Computed values

underdense amorphous InGaZnO4 of density 4.75 g/cm³, hydroxyl's O at interstitial H (charge +1) / r2SCAN with a full core hole (remark: such values missed their lab check; a learned potential made the glass; some sites include a lasting rearrangement of the glass) / O K-edge XAS centroid shift std. dev. (1σ, 16 sites) 0.23 eV / shift of the centroid of the O K-edge absorption (relative to the same atom without the defect, mean over the 3 sites where it's bonded to 2 In) 0.95 eV / O K-edge absorption centroid shift relative to the same atom without the defect, averaged over the 3 sites coordinated by 2 In and 1 Zn 0.72 eV / O K-edge absorption centroid shift relative to the same atom without the defect, averaged over the 6 sites coordinated by 1 In and 2 Zn 0.78 eV